r-BS (R-3m) was studied in G0W0@r²SCAN, where its minimum vertical band gap from one-shot GW with spin-orbit coupling equals 4.78 eV and its calculated difference between the direct and fundamental band gaps (G0W0+SOC) equals 1.34 eV.
Within G0W0@r²SCAN (with r²SCAN's spin-orbit coupling added), rhombohedral YInSe2 (R-3m) is found to have a minimum vertical band gap from one-shot GW with spin-orbit coupling of 2.52 eV and a calculated difference between the direct and fundamental band gaps (G0W0+SOC) of 0.90 eV.
Within G0W0@r²SCAN (with r²SCAN's spin-orbit coupling added), Zr3WN6 (Cmc21) is found to have a minimum vertical band gap from one-shot GW with spin-orbit coupling of 2.87 eV and a calculated difference between the direct and fundamental band gaps (G0W0+SOC) of 0.32 eV.
Within G0W0@r²SCAN (with r²SCAN's spin-orbit coupling added), scheelite-type lead molybdate is found to have a minimum vertical band gap from one-shot GW with spin-orbit coupling of 4.37 eV and a calculated difference between the direct and fundamental band gaps (G0W0+SOC) of 0.12 eV.
Within G0W0@r²SCAN (with r²SCAN's spin-orbit coupling added), alpha-Sr2V2O7 (P-1) is found to have a minimum vertical band gap from one-shot GW with spin-orbit coupling of 6.04 eV and a calculated difference between the direct and fundamental band gaps (G0W0+SOC) of 0.04 eV.
Within G0W0@r²SCAN (with r²SCAN's spin-orbit coupling added), orthorhombic InSbSe (Pnma) is found to have a minimum vertical band gap from one-shot GW with spin-orbit coupling of 1.53 eV and a calculated difference between the direct and fundamental band gaps (G0W0+SOC) of 0.16 eV.
rhombohedral Bi6TeO12 (R-3) was studied in G0W0@r²SCAN (with r²SCAN's spin-orbit coupling added), where its minimum vertical band gap from one-shot GW with spin-orbit coupling equals 3.81 eV and its calculated difference between the direct and fundamental band gaps (G0W0+SOC) equals 0.24 eV.
Within G0W0@r²SCAN (with r²SCAN's spin-orbit coupling added), Mg2Si2SbP3 (C2) is found to have a minimum vertical band gap from one-shot GW with spin-orbit coupling of 1.82 eV and a calculated difference between the direct and fundamental band gaps (G0W0+SOC) of 0.00 eV.
Mg3CdSe4 (Pmn21) was studied in G0W0@r²SCAN (with r²SCAN's spin-orbit coupling added), where its minimum vertical band gap from one-shot GW with spin-orbit coupling equals 3.71 eV and its calculated difference between the direct and fundamental band gaps (G0W0+SOC) equals 0.00 eV.